Simulation summary

When a C-for-B substitution in Al₇BN₈ (Cm) (ordered alloy) is calculated with DD-RSH-CAM (remark: this method missed its lab check), the most positive stable charge state is 1 e and the lowest stable charge state q is -1 e.
When an adatom of H on free-standing monolayer h-BN is calculated with dielectric-dependent range-separated hybrid r2SCAN, the maximum stable charge state is 1 e and the minimum stable defect charge q_min is -1 e.
When an As interstitial defect in rhombohedral barium titanate is calculated with DD-RSH-CAM (remark: a lower state may be missing; this method missed its lab check), the most positive stable charge state is 5 e and the lowest stable charge state q is -1 e.
We ran HSE06 on a Sc-for-Si substitution in 4H-silicon carbide (P6₃mc) (substitutional site 2a, coordination number 4 with C ligands, mean bond length at the site 1.88 Å) (remark: a further charge may be stable; not checked against measurements) and found that its most positive stable charge state is 0.00 e and its lowest stable charge state q is -1 e.
When a Fe interstitial defect in tetragonal hafnium oxide is calculated with DD-RSH-CAM (remark: a lower state may be missing; a further charge may be stable; this method missed its lab check), the most positive stable charge state is 6 e and the lowest stable charge state q is 0.00 e.
We ran DD-RSH-CAM on a B-for-Mo substitution in rhombohedral molybdenum disulfide (remark: this method missed its lab check) and found that its most positive stable charge state is 0.00 e and its lowest stable charge state q is -2 e.
When a Pt interstitial defect in anatase (titanium dioxide) is calculated with r2SCAN with HSE06 band edges (remark: a lower state may be missing; the carriers may be the host's own; a charge may not be stable; a further charge may be stable), the most positive stable charge state is 5 e.
When a Ru-for-Ge substitution in orthorhombic germanium selenide is calculated with r2SCAN+rVV10 with HSE06 band edges (remark: a further charge may be stable), the most positive stable charge state is 0.00 e and the lowest stable charge state q is -2 e.
We ran r2SCAN with HSE06 band edges on a Re-for-Ga substitution in beta-gallium oxide (C2/m) (Wyckoff letter i, multiplicity 4, bonded to 6 O, mean bond length 2.00 Å) (remark: the carriers may be the host's own; a charge may not be stable; a further charge may be stable) and found that its most positive stable charge state is 4 e.
We ran HSE06 on a Si interstitial defect in boron carbide (Cm) (remark: a lower state may be missing; this method missed its lab check) and found that its most positive stable charge state is 4 e.
When a Pd interstitial defect in α-alumina is calculated with r2SCAN with HSE06 band edges (remark: a further charge may be stable; a lower state may be missing; the guest may have taken a host atom's site), the most positive stable charge state is 4 e.
When a Co interstitial defect in α-beryllium oxide is calculated with r2SCAN with HSE06 band edges (remark: a lower state may be missing; a further charge may be stable), the most positive stable charge state is 3 e and the lowest stable charge state q is -3 e.
We ran r2SCAN+rVV10 with HSE06 band edges on interstitial P in AlSb (F-43m) (remark: a lower state may be missing) and found that its most positive stable charge state is 1 e and its lowest stable charge state q is -1 e.
We ran HSE06 on B on Ge's site in α-GeTe (R3m) (remark: this method missed its lab check) and found that its most positive stable charge state is 1 e.
When a Ta-for-Ga substitution in zinc-blende gallium arsenide is calculated with HSE06 (remark: a charge may not be stable), the most positive stable charge state is 2 e.
We ran HSE06 on a W-for-Ca substitution in fluorite calcium fluoride (remark: a further charge may be stable; the carriers may be the host's own; a charge may not be stable) and found that its most positive stable charge state is 4 e.
We ran HSE06 on a Cl interstitial defect in beta-molybdenum disilicide (remark: a lower state may be missing; a further charge may be stable; this method missed its lab check) and found that its most positive stable charge state is 1 e and its lowest stable charge state q is -1 e.
We ran DD-RSH-CAM on a Be-for-W substitution in 2H-tungsten diselenide (remark: a further charge may be stable) and found that its most positive stable charge state is 0.00 e.
We ran HSE06 on a Li-for-Cd substitution in greenockite (cadmium sulfide) (remark: not checked against measurements) and found that its most positive stable charge state is 1 e and its lowest stable charge state q is -1 e.
We ran DD-RSH-CAM on a Sn-for-Se substitution in 2H-molybdenum diselenide (remark: a further charge may be stable) and found that its most positive stable charge state is 0.00 e and its lowest stable charge state q is -2 e.
We ran r2SCAN with HSE06 band edges on As on Zn's site in zinc-blende ZnSe (F-43m) (remark: a charge may not be stable) and found that its most positive stable charge state is 2 e.
We ran r2SCAN with HSE06 band edges on a Zn-for-Sr substitution in cubic strontium titanate (Pm-3m) (remark: the carriers may be the host's own; a charge may not be stable) and found that its most positive stable charge state is 2 e.
We ran DD-RSH-CAM on a Li-for-Mg substitution in magnesium oxide (Fm-3m) (remark: a lower state may be missing; the carriers may be the host's own; a charge may not be stable; a further charge may be stable; this method missed its lab check) and found that its most positive stable charge state is 1 e.
We ran DD-RSH-CAM on a Ge-for-Hf substitution in ordered Hf₀.₅Zr₀.₅O₂ (Cmmm) (remark: the carriers may be the host's own; a charge may not be stable) and found that its most positive stable charge state is 2 e.